DFT results

compound & space group & case & method & remark & result \\
\hline
anatase (titanium dioxide) & - & Br on the O site, optimal growth conditions for forming the defect & r2SCAN with HSE06 band edges & further charges may be stable & ΔH_f (E_F = E_VBM + E_g/2) 1.08 eV \\
α-quartz SiO2 & P3221 & Al on Si's site next to C on O's site & HSE & Al_Si–C_O(-3) is lower with its parts further apart; Al_Si–C_O(-3) may not be converged & E_b for (Al_Si–C_O)′′′ from Al_Si′ + C_O′′ (isolated defects minus complex) -2.17 eV \\